DFT results

Na₅HF₄ (space group C2/m, no. 12) / r2SCAN meta-GGA / average distance from F to its 6 nearest neighbors 2.299 Å